Within DFT-HSE06, Ba2CaH6 (space group Fm-3m, no. 225) is found to have a calculated lowest direct bandgap of 3.29 eV and a calculated band-gap energy (incl. SOC) of 3.21 eV.
Within DFT-r2SCAN, Al2Mo3N6 (space group P6_3/mcm, no. 193) is found to have a calculated lowest direct bandgap of 0.92 eV.
monoclinic InGaO3 (space group C2/m) was studied in DFT-r2SCAN, where its calculated lowest direct bandgap equals 2.38 eV. Experiment gives InGaO3 (C2/m) a band gap of 3.3 eV (β-Ga2O3 type, approximate).
Li2MgSi2Te2Se4 (space group P1, no. 1) was studied in DFT-HSE06, where its calculated lowest direct bandgap equals 2.86 eV and its calculated band-gap energy (incl. SOC) equals 2.47 eV.
Within DFT-HSE06, Mg6CoO7 (space group R-3) is found to have a calculated lowest direct bandgap of 4.63 eV, a density of 4.03 g/cm^3 and a decomposition energy (negative if stable) of 3 meV/atom.
GeMoO5 (space group P4/n, no. 85) was studied in DFT-HSE06, where its calculated lowest direct bandgap equals 4.22 eV and its calculated band-gap energy (incl. SOC) equals 3.92 eV.
ordered Ga0.5Al0.5As (space group Pna2_1, no. 33) was studied in DFT-HSE06, where its calculated lowest direct bandgap equals 1.92 eV, its density equals 4.46 g/cm^3 and its decomposition energy (negative if stable) equals 12 meV/atom.
Within DFT-HSE06, Sn7Nb4O24 (space group P2/m) is found to have a calculated lowest direct bandgap of 3.76 eV.